NO adsorbed on hydroxylated monoclinic HfO2(001), with 7.6 bridging OH per nm², coverage 0.95 per nm², intact by r2SCAN+rVV10 => shortest bond from adsorbate N to surface Hf 2.50 Å, O-H(surf)···N hydrogen bond length (shortest, H···N) 2.30 Å, largest Δd(N-O) on adsorption 0.000 Å